Computed values

| Formula | Space group | System | Functional | Magnetic moment per atom [μ_B/atom] |
|---|---|---|---|---|
| CoIrPt8 | P4/m | - | DFT-r2SCAN | 0.39 |
| Fe-Pt-Ni compound FePt2Ni2 | C2/m | - | DFT (LDA) | 0.85 |
| LiFeZr2O6 (lithium iron zirconium oxide) | R3 | - | r2SCAN0 | 0.50 |
| CuCl3 (copper chloride) | C2/m | -3.6% uniaxial strain along [001], other dimensions held | rVV10 | 0.00 |